DFT results

With vdW-DF3-opt2, we obtain for LaTe3 (space group Cmcm) an E_form of -1.10 eV per atom.
Calculations on BCl2NSr (space group P-3m1) with GW (G₀W₀@r2SCAN) yield a theoretical band gap of 6.01 eV.
With r2SCAN+rVV10, we obtain for Ag2Br4Mg (space group Fd-3m) a ρ of 4.91 g cm⁻³, an E_hull (compound itself excluded from the hull) of 63 meV/atom and an E_coh per atom of 2.93 eV per atom.
Calculations on Li2Na3RbSb2 (space group R-3m) with r2SCAN+rVV10 yield a theoretical band gap of 1.26 eV.
Calculations on Si: silicon with 2 Si removed, in charge state −1, structure 2bf041 with PBEsol yield an energy difference ΔE with respect to the starting configuration of -1.29 eV.
Calculations on pararammelsbergite (nickel diarsenide) with DFT (r2SCAN) yield a magnetization M of 0.00 μB per atom.
Calculations on the (110) surface of ThO2 (space group Fm-3m) with HSE06, with the vacuum from r2SCAN yield a HSE06 ionization potential of 5.66 eV and a HSE06 electron affinity of -0.47 eV.
With r2SCAN+rVV10, we obtain for the AgBaSb(10-12) surface (space group P63/mmc) a valence band maximum below the vacuum level of 3.38 eV.
Calculations on ZrSe2 (zirconium diselenide) (space group P63/mmc) with optB86b-vdW yield a mean atomic volume of 27.6 Å³ per atom.
Calculations on the CsCl-type InY(211) surface with DFT (PBE) yield a surface formation energy of 0.96 J/m².
Calculations on CdO4Rh2 (space group Fd-3m) with DFT (r2SCAN) yield an E_form of -1.06 eV per atom.
Calculations on the Ge2Ni2Sr(001) surface (space group I4/mmm) (spin polarization neglected) with r2SCAN+rVV10 yield a surface formation energy of 1.26 J/m².